Computed values

Al(CH3) overlayer on Ru(0001), slab cell with a surface area of 1.02 nm²; RPBE//rev-vdW-DF2 (remark: not checked against measurements); E_f per adsorbate at 1.0 nm⁻² (average, referenced to Al(s), CH4(g) and H2(g)): -0.64 eV; E_f per adsorbate at 5.9 nm⁻² (average, referenced to Al(s), CH4(g) and H2(g)): -0.75 eV; E_f per adsorbate at 6.9 nm⁻² (average, referenced to Al(s), CH4(g) and H2(g)): -0.72 eV; E_f per adsorbate at 8.8 nm⁻² (average, referenced to Al(s), CH4(g) and H2(g)): -0.48 eV; E_f per adsorbate at 9.8 nm⁻² (average, referenced to Al(s), CH4(g) and H2(g)): -0.29 eV; E_f per adsorbate at 11.8 nm⁻² (average, referenced to Al(s), CH4(g) and H2(g)): 0.24 eV
F_O in a-InGaZnO4, O site, defect-free cell: d(O–Ga) = 1.85 Å, d(O–Zn) = 2.05 Å, d(O–In) = 2.16, 2.55 Å; HSE06 (relaxed in HSE06) (remark: a learned potential made the glass; not checked against measurements; one site in one model); ΔE for filling V_O with ½F2 (q = 0 → +1, EF = E_CBM, negative if favorable): -4.63 eV; ΔE for filling V_O with ½F2 (q = +2 → +1, EF = E_CBM, negative if favorable): -4.67 eV
H-terminated Si0.5Ge0.5(100)-(2×1) surface with one H per dimer atom, etch step (*Ge)2GeF2 + HF(g) → (*Ge)GeF3 + *GeH (HF breaking the Ge-Ge back bond; once the site has reacted with 1 HF), 1.22 nm² slab cell; transition-state theory on RPBE//r2SCAN+rVV10 (remark: r2SCAN+rVV10 missed its lab check on barriers; one random arrangement of the alloy); log10 of the gas-surface reaction rate per open site in s⁻¹ at 1 Torr and 25 °C, gas phase as the initial state: -23.5; log10 of the gas-surface reaction rate per open site in s⁻¹ at 1 Torr and 250 °C, gas phase as the initial state: -12.1; log10 of the gas-surface reaction rate per open site in s⁻¹ at 1 Torr and 600 °C, gas phase as the initial state: -5.9
O2 adsorbed on fluorinated α-Al2O3(0001), with 15.3 bridging F per nm², coverage 0.73 per nm², intact; RPBE-D3//r2SCAN+rVV10 (remark: not checked against measurements); adsorption energy, negative when adsorption is favourable: -0.09 eV
phosphorus substituted for tungsten at the (114)[1-10] symmetrical tilt grain boundary in C11b-structured WSi2, one W atom replaced by solute per 0.82 nm² of GB, 0.7 Å from the boundary plane; r2SCAN (remark: not checked against measurements); E_seg relative to a substitutional site in bulk WSi2 (negative if bound): -2.54 eV
thermal ALD of IrAl on Al/Ir-terminated IrAl(110) from Ir(CH2CHCH2)3, then Al(CH3)3, doses: 10 Pa for 2 s then 100 Pa for 10 s, with 5 s purges; a mean-field microkinetic model on rev-vdW-DF2 (worse than guessing on published processes) (remark: this model missed its lab check; the model has no sink for the precursor's carbon, so any that stays limits growth; no growth of IrAl, with solid C favoured; that may be false, as this functional puts deposition too far uphill); net growth per cycle of aluminum at a deposition temperature of 100 °C: 0.00 atoms/nm²; net growth per cycle of iridium at a deposition temperature of 100 °C: 0.00 atoms/nm²; net growth per cycle of aluminum at a deposition temperature of 200 °C: 0.00 atoms/nm²; net growth per cycle of iridium at a deposition temperature of 200 °C: 0.00 atoms/nm²
NF3 on mono-H-terminated Ge(100)-(2×1), both dimer atoms carrying one H each, intact molecule, surface coverage 0.78 nm^-2; RPBE-D3//r2SCAN+rVV10 (remark: not checked against measurements; at best metastable, as a reacted form is lower in r2SCAN+rVV10); adsorption energy, negative when adsorption is favourable: -0.08 eV
reaction Mo(CH3C(CH2)(CH3)N)((CH3)3CN)(N(CH3)2)2* → Mo((CH3)3CN)(N(CH3)2)2* + CH3C(CH2)(CH3)N* on Mo(111); r2SCAN+rVV10//rev-vdW-DF2 (remark: the same calculation in rev-vdW-DF2 missed its lab check; further bonds break past the saddle); activation barrier relative to the adsorbed reactant: 0.28 eV